Computed values

| Formula | System | Functional | Remark | Result |
|---|---|---|---|---|
| Si(001) surface with a 2×1 surface unit cell and Cl termination | neutral S atom on Si's site, surface supercell of 2.36 nm² | r2SCAN+rVV10 | this method missed its lab check; the dopant has lost some of that site's bonds | E_seg, 9th → 2nd layer (negative if favorable) -0.31 eV |
| clean Si(001)-2×1, with its top layer of Ge | neutral Ge atom on Si's site, 2.36 nm² cell | r2SCAN+rVV10 | this method missed its lab check | E_seg, 9th → 2nd layer (negative if favorable) -0.05 eV; segregation energy from the ninth to the third atomic layer (between the dimer rows), negative if favourable -0.02 eV; E_seg, 9th → 3rd layer, under a dimer row (negative if favorable) 0.02 eV; E_seg, 9th → 4th layer, between dimer rows (negative if favorable) -0.03 eV; segregation energy from the ninth to the fourth atomic layer (under a dimer row), negative if favourable 0.02 eV; ΔE(9→6), negative when favorable 0.00 eV |
| clean Si(001)-2×1 terminated by a monolayer of As | neutral As atom on Si's site, surface supercell of 2.36 nm² | RPBE//r2SCAN+rVV10 | r2SCAN+rVV10 missed its lab check | E_seg, 9th → 2nd layer (negative if favorable) 0.05 eV; segregation energy from the ninth to the third atomic layer (between the dimer rows), negative if favourable 0.10 eV; E_seg, 9th → 3rd layer, under a dimer row (negative if favorable) 0.04 eV; E_seg, 9th → 4th layer, between dimer rows (negative if favorable) 0.07 eV; segregation energy from the ninth to the fourth atomic layer (under a dimer row), negative if favourable 0.07 eV; ΔE(9→6), negative when favorable 0.01 eV |
| clean Si(001)-2×1 terminated by a monolayer of As | neutral Ge atom on Si's site, surface supercell of 2.36 nm² | ωB97M-V//r2SCAN+rVV10 | r2SCAN+rVV10 missed its lab check | E_seg, 9th → 2nd layer (negative if favorable) 0.03 eV; segregation energy from the ninth to the third atomic layer (between the dimer rows), negative if favourable -0.06 eV; E_seg, 9th → 3rd layer, under a dimer row (negative if favorable) 0.06 eV; E_seg, 9th → 4th layer, between dimer rows (negative if favorable) -0.05 eV; segregation energy from the ninth to the fourth atomic layer (under a dimer row), negative if favourable 0.04 eV; ΔE(9→6), negative when favorable 0.00 eV |
| clean Si(001)-2×1 terminated by a monolayer of Sb | neutral C atom on Si's site, surface supercell of 2.36 nm² | ωB97M-V//r2SCAN+rVV10 | r2SCAN+rVV10 missed its lab check; includes a rearrangement of the surface | E_seg, 9th → 2nd layer (negative if favorable) 0.10 eV |
| clean Ge(001) 2×1 | neutral B atom on Ge's site, surface supercell of 1.28 nm² | RPBE//r2SCAN+rVV10 | r2SCAN+rVV10 missed its lab check; includes a rearrangement of the surface | E_seg, 9th → 2nd layer (negative if favorable) 0.29 eV |
| clean Si(001)-2×1 terminated by a monolayer of Sb | neutral P atom on Si's site, surface supercell of 2.36 nm² | RPBE//r2SCAN+rVV10 | r2SCAN+rVV10 missed its lab check | E_seg, 9th → 2nd layer (negative if favorable) 0.02 eV; segregation energy from the ninth to the third atomic layer (between the dimer rows), negative if favourable 0.18 eV; E_seg, 9th → 4th layer, between dimer rows (negative if favorable) 0.12 eV; segregation energy from the ninth to the fourth atomic layer (under a dimer row), negative if favourable -0.08 eV; ΔE(9→6), negative when favorable -0.01 eV |
| clean Si(001)-2×1 terminated by a monolayer of P | neutral As atom on Si's site, surface supercell of 2.36 nm² | HSE06-D3(BJ)//r2SCAN+rVV10 | r2SCAN+rVV10 missed its lab check; its electronic state is in doubt | E_seg, 9th → 2nd layer (negative if favorable) 0.00 eV; segregation energy from the ninth to the third atomic layer (between the dimer rows), negative if favourable 0.04 eV; E_seg, 9th → 3rd layer, under a dimer row (negative if favorable) -0.31 eV; E_seg, 9th → 4th layer, between dimer rows (negative if favorable) 0.03 eV; segregation energy from the ninth to the fourth atomic layer (under a dimer row), negative if favourable -0.20 eV; ΔE(9→6), negative when favorable -0.06 eV |